ordered MnGa0.5Al0.5Pb (P4mm, #99), in the Mn2GaAlSn2 lattice; DFT (PBEsol); calculated electronic band gap 0.0 eV
PtNiSi2 (Pmc2_1, #26), uniaxial [010] strain of +1.2%; DFT (r2SCAN); a-axis lattice constant 3.429 Å; b-axis lattice constant 5.882 Å; lattice parameter c 5.365 Å; density 9.513 g/cc; mean nearest-neighbor separation 2.322 Å; shortest Si–neighbor distance in the first coordination shell 2.301 Å